Calculated properties

crystal	space group	case	theory	result
orthorhombic Sc2NbRu3	Cmmm, no. 65	-	DFT-r2SCAN	ρ_calc 8.35 g cm⁻³; energy above the lowest-energy combination of other phases 7 meV/atom; crystal binding energy relative to isolated atoms 6.19 eV atom⁻¹; density of states at the Fermi energy 0.28 per eV per atom
tetragonal CaZn2Si2	I4/mmm, no. 139	-	r2SCAN, from the Fermi surface	mean plasma energy ħω_p 4.04 eV
monoclinic Ba5YO6	C2/m, no. 12	(131)-oriented surface	DFT-r2SCAN	work function φ 2.65 eV
ZnBeS2	P-4m2	-	r2SCAN+rVV10	enthalpy of formation -1.07 eV atom⁻¹
trigonal TiV2Cl6	P-31m, no. 162	temperature: 300, grain: 20	r2SCAN+U+rVV10	four-phonon contribution to the total scattering rate of heat-carrying phonons at 300 K (BTE, r2SCAN+U) 8.2 %; phonon mean free path at 50% cumulative lattice thermal conductivity at 300 K (BTE, r2SCAN+U) 36.0 nm
monoclinic ordered Hf0.5Zr0.5SeS2	Pm, no. 6	-	r2SCAN+rVV10	B0 43 GPa
(S4)(S6)(As4O6)2	Cm	(110) surface	r2SCAN+rVV10	surface energy 0.13 J/m²
tetragonal AgTaSi2O7	P4bm, no. 100	-	DFT-r2SCAN	volume per atom 13.7 Å^3/atom
monoclinic In3AsS3	Cm, no. 8	temperature: 300, grain: 50	Boltzmann equation in PET-MAD, on a structure that the potential relaxed and DFT didn't	proportion of lattice thermal conductivity due to interband phonon tunnelling at 300 K (Boltzmann transport, machine-learned interatomic potential) 1.26 %; MLIP-BTE ratio of four-phonon to total scattering for heat-conducting modes at T = 300 K 20.6 %; phonon MFP at 50% of cumulative κL at 300 K from the Boltzmann transport equation with an MLIP 50.8 nm; MLIP lattice thermal conductivity in the a direction at 300 K from the phonon BTE 4.19 W/mK; BTE-calculated LTC along the b axis at 300 K using a machine-learning force field (MLFF) 5.84 W/mK; κph ∥ c (300 K, BTE, ML potential) 2.71 W/mK
rhombohedral In5Se2S4	R-3m, no. 166	-	r2SCAN+rVV10	net spin moment 0.00 μ_B/atom
hexagonal SnTa2MoSe3S3	P6_3, no. 173	-	HSEsol, of the electrons alone, at long wavelengths	refractive index n 3.528; birefringence Δn 0.596
LiYMgWN4	P21/c	-	DFT-r2SCAN	r2SCAN-calculated ε_inf 5.21
ZrTiNb3In	P4mm	-	anisotropic Eliashberg theory in r2SCAN	r2SCAN superconducting critical temperature from the anisotropic Eliashberg equations 10.9 K
monoclinic Hf(TeO3)2	P2_1, no. 4	-	r2SCAN+rVV10	volume per atom 15.3 Å^3/atom
tetragonal NH4In4Br5	P-4, no. 81	-	r2SCAN+rVV10	B0 19 GPa
cubic Cu3Sn2Si3P6	I-43m, no. 217	-	DFT-PBEsol	enthalpy of formation -0.14 eV atom⁻¹